Calculated properties

Formula, Case, Functional, Remark, Result
amorphous HfO2 film surface with an areal OH density of 6.7/nm², "inhibitor layer of acetic acid (bound by AcOH + OH* → C2H3O2* + H2O), surface cell area 1.19 nm²", rev-vdW-DF2//r2SCAN+rVV10, r2SCAN+rVV10 missed its lab check on layers' densities and losses; one patch of a glass that a learned potential made, reaction energy per additional molecule on increasing the coverage from 0 to 0.8 nm⁻² -0.39 eV; reaction energy per additional molecule on increasing the coverage from 0.8 to 1.7 nm⁻² -0.53 eV; reaction energy per additional molecule on increasing the coverage from 1.7 to 2.5 nm⁻² -0.48 eV; reaction energy per additional molecule on increasing the coverage from 2.5 to 3.3 nm⁻² -0.41 eV; reaction energy per additional molecule on increasing the coverage from 3.3 to 4.2 nm⁻² -0.66 eV; reaction energy per additional molecule on increasing the coverage from 4.2 to 5 nm⁻² 0.07 eV
bare Mo(110) surface, "ordered monolayer of the alkyne C8H6 (R-C≡CH → RCC* + ½ H2, R = phenyl)", BEEF-vdW on rev-vdW-DF2 geometries, "not checked against measurements; a small difference, which magnifies errors", grafting energy per additional molecule between grafting densities of 3.58 and 4.09 nm⁻² (negative = favourable) -2.9 eV; grafting energy per additional molecule between grafting densities of 4.09 and 4.77 nm⁻² (negative = favourable) -2.4 eV
amorphous SiO2 with 4.1 OH per nm², "inhibitor layer of bis(dimethylamino)dimethylsilane (bound by SiMe2(NMe2)2 + H* → SiC4H12N* + C2H7N), 1.45 nm² cell", rev-vdW-DF2//r2SCAN+rVV10, r2SCAN+rVV10 missed its lab check on layers' densities and losses; one patch of a glass that a learned potential made; the slab has a lower form, reaction energy per additional molecule on increasing the coverage from 0 to 0.7 nm⁻² -1.40 eV; reaction energy per additional molecule on increasing the coverage from 0.7 to 1.4 nm⁻² -0.66 eV; reaction energy per additional molecule on increasing the coverage from 1.4 to 2.1 nm⁻² -0.98 eV; reaction energy per additional molecule on increasing the coverage from 2.1 to 2.8 nm⁻² -0.34 eV
bare Cu(100) surface, "ordered monolayer of the alkyne C6H10 (R-C≡CH → RCC* + ½ H2, R = butyl)", rev-vdW-DF2, "not checked against measurements; a small difference, which magnifies errors", grafting energy per additional molecule between grafting densities of 3.94 and 4.51 nm⁻² (negative = favourable) -1.2 eV; grafting energy per additional molecule between grafting densities of 4.51 and 5.26 nm⁻² (negative = favourable) -1.0 eV
amorphous Al2O3 film surface with an areal OH density of 7.2/nm², "inhibitor layer of 1-octanethiol (bound by OctSH + OH* → C8H17S* + H2O), surface cell area 1.11 nm²", rev-vdW-DF2//r2SCAN+rVV10, r2SCAN+rVV10 missed its lab check on layers' densities and losses; one patch of a glass that a learned potential made; the slab has a lower form, reaction energy per additional molecule on increasing the coverage from 0 to 0.9 nm⁻² -0.27 eV; reaction energy per additional molecule on increasing the coverage from 0.9 to 1.8 nm⁻² -0.13 eV; reaction energy per additional molecule on increasing the coverage from 1.8 to 2.7 nm⁻² -0.16 eV; reaction energy per additional molecule on increasing the coverage from 2.7 to 3.6 nm⁻² -0.21 eV
clean W(110) surface, "inhibitor layer of 1-hexyne (bound by BuCCH → C6H9* + ½ H2), surface cell area 1.48 nm²", rev-vdW-DF2//r2SCAN+rVV10, r2SCAN+rVV10 missed its lab check on layers' densities and losses; the full layer's count is a toss-up, reaction energy per additional molecule on increasing the coverage from 4.7 to 5.4 nm⁻² -2.49 eV; reaction energy per additional molecule on increasing the coverage from 5.4 to 6.1 nm⁻² -1.88 eV
H-terminated Si(111) (one H per surface Si atom), "ordered monolayer of the alkene C20H40 (Si-H* + R-CH=CH2 → Si-CH2CH2R*, R = octadecyl)", BEEF-vdW on rev-vdW-DF2 geometries, "not checked against measurements; a small difference, which magnifies errors", grafting energy per additional molecule between grafting densities of 3.13 and 3.91 nm⁻² (negative = favourable) -1.3 eV; grafting energy per additional molecule between grafting densities of 3.91 and 5.21 nm⁻² (negative = favourable) 4.3 eV
pristine TiN(100), "inhibitor layer of ethanethiol (bound by EtSH → C2H5S* + ½ H2), surface cell area 1.78 nm²", r2SCAN+rVV10, this method missed its lab check on layers' densities and losses, reaction energy per additional molecule on increasing the coverage from 0 to 0.6 nm⁻² -1.40 eV; reaction energy per additional molecule on increasing the coverage from 0.6 to 1.1 nm⁻² -1.40 eV; reaction energy per additional molecule on increasing the coverage from 1.1 to 1.7 nm⁻² -1.41 eV; reaction energy per additional molecule on increasing the coverage from 1.7 to 2.2 nm⁻² -1.38 eV; reaction energy per additional molecule on increasing the coverage from 2.2 to 3.4 nm⁻² -1.34 eV; reaction energy per additional molecule on increasing the coverage from 3.4 to 3.9 nm⁻² -1.29 eV
clean Ru(0001) surface, "inhibitor layer of acetone (bound by acetone → C3H5O* + ½ H2), surface cell area 1.57 nm²", r2SCAN+rVV10, this method missed its lab check on layers' densities and losses, reaction energy per additional molecule on increasing the coverage from 0 to 0.6 nm⁻² -1.31 eV; reaction energy per additional molecule on increasing the coverage from 0.6 to 1.3 nm⁻² -1.32 eV; reaction energy per additional molecule on increasing the coverage from 1.3 to 1.9 nm⁻² -1.15 eV; reaction energy per additional molecule on increasing the coverage from 1.9 to 2.5 nm⁻² -1.17 eV; reaction energy per additional molecule on increasing the coverage from 2.5 to 3.8 nm⁻² -1.08 eV; reaction energy per additional molecule on increasing the coverage from 3.8 to 4.4 nm⁻² -0.79 eV
bare monoclinic WO3(001), "ordered monolayer of the thiol C2H6S (R-SH → RS* + H*, R = ethyl, H* on a surface anion)", BEEF-vdW on rev-vdW-DF2 geometries, "not checked against measurements; a small difference, which magnifies errors; at one density or more, protons moved, so the layer isn't quite the equation's product", grafting energy per additional molecule between grafting densities of 1.84 and 3.69 nm⁻² (negative = favourable) -0.7 eV